Computed values

1. CuCo2Ca2O5 (space group Amm2): DFT (PBEsol) theoretical bandgap energy 0.00 eV
2. HgZn5SSe5 (space group R3): M05-2X theoretical bandgap energy 4.48 eV
3. Cd3Mg3Se5Te (space group P3m1): PBEsol0 theoretical bandgap energy 1.92 eV
4. CrB-type MnB, +3% (001) biaxial strain: PBEsol+DMFT theoretical bandgap energy 0.00 eV; vs experiment: unstrained MnB (Pnma): band gap 0 eV (a metal, no gap)
5. In3Cu (space group Pm-3m): DFT-LDA theoretical bandgap energy 0.00 eV
6. CdPbTeO6 (space group P312), on the lattice of MnPbTeO6: MS-B86bl theoretical bandgap energy 0.00 eV
7. Ni2Au7 (space group P-31m), uniaxial strain ∥ [1-100]: -1.5%: HSEsol+SOC theoretical bandgap energy 0.00 eV
8. ZrLi2Cs2Se4 (space group C222): TPSS theoretical bandgap energy 2.73 eV